Ag2Au6Sn (Imm2) by vdW-DF2 => volume 21 A^3/atom
monoclinic ZnSnAsSb (Cc, No. 9) by DFT-PBEsol => volume 28 A^3/atom
monoclinic BaHfAs2 (C2/m, No. 12) by DFT-r2SCAN => volume 27 A^3/atom
orthorhombic NaAcPb2Se3S (Imm2, No. 44) by DFT-PBEsol => volume 28 A^3/atom